DFT-PBEsol predicts that O₆Pb₂SnZr (P4mm) (-0.75% biaxial strain in the (100) plane) (remark: doubtful) has a directional harmonic mean hole mass ⟨1/m_h*⟩⁻¹ of 0.951 m_e.
DFT-PBEsol predicts that Pb₃S₂Se₃Sn₂ (R3m) (+3% biaxial strain in the (001) plane, other dimensions held) has a strain energy of 14.39 meV/atom and a mean in-plane stress σ_∥ (positive = tensile) of 2.554 GPa.
PET-OMAD-S (machine-learned potential) predicts that HfTaC2 (P4/mmm) (at 10 GPa) has a mean atomic volume of 11.1 Å³/atom.
DFT-PBEsol gives NbO₈Ti₂V (Immm) an a-axis lattice constant of 5.896 Å, a b-axis lattice constant of 6.527 Å, a c-axis length of 6.588 Å, a mass density of 4.814 g cm⁻³, a mean distance to the closest neighbouring atom of 1.957 Å and a d_min(Ti–first shell) of 1.936 Å.
PET-MAD-S 1.6 (machine-learned potential) gives HfSi3C2Ge2 (Cmm2) a mean atomic volume of 16.0 Å³/atom.
RPBE gives Ge₂PbSi (Pmm2) (remark: doubtful) a DOS within ~0.2 eV of E_F of 0.092 states/eV per atom.
SevenNet-0 (machine-learned potential) gives Ni₅Sc (P6/mmm) (+1.2% biaxial strain in the (10-10) plane) a strain energy of 3.253 meV/atom and a mean in-plane stress σ_∥ (positive = tensile) of 3.345 GPa.
DFT-PBE gives Cu3Co (Pmm2) a DOS within ~0.2 eV of E_F of 0.827 states/eV per atom, an avg. Fermi velocity v_F of 2.925 10⁵ m/s, a spin polarization ratio near the Fermi energy of -54.81 % and a highest spin moment of any atom of 1.440 μB.
revTPSS predicts that Al₄CaSi₄Sr (P2/m) (-3% biaxial strain in the (001) plane, other dimensions held) has a calculated VBM–CBM gap of 0.00 eV.
DFT-PBEsol predicts that aluminum tantalate (AlTaO₄) (P-42₁m) has a mass density of 7.077 g cm⁻³, a mean distance to the closest neighbouring atom of 1.895 Å, an a-axis lattice constant of 4.723 Å, a c-axis length of 5.720 Å and a mean Ta-site bond distance (CN = 6) of 1.980 Å. Experimentally, AlTaO4 (alumotantite, Pbcn) has a density of 7.47 g/cm³.
DFT (LDA) gives 3C-silicon carbide (remark: doubtful: it includes the strain energy of another functional's geometry) a total energy with respect to the R3m structure of 0.81 meV/atom.
DFT-PBE predicts that a two-dimensional crystal of SSeZr has a mean distance to the closest neighbouring atom of 2.616 Å, a distance between the outermost atomic planes of 3.251 Å, an a-axis lattice constant of 3.742 Å, a b-axis lattice constant of 6.471 Å and a mean Zr-site bond distance (CN = 6) of 2.640 Å.
DFT-PBEsol gives F₁₂GaRb₄V (P-3m1) (-3% uniaxial strain along [0001]) a mean atomic volume of 16.7 Å³/atom.
MACE-MPA-0 (machine-learned potential) predicts that Sr3Hf2SnO9 (P-3m1) has a mean atomic volume of 14.0 Å³/atom.
AM05 gives iron (Fe) (Fm-3m) a stiffness matrix element C12 of 241.3 GPa and a stiffness matrix element C44 of 269.8 GPa.
DFT (LDA) predicts that AlIn2GaAs2Bi2 (Pmm2) has a mean atomic volume of 29.0 Å³/atom.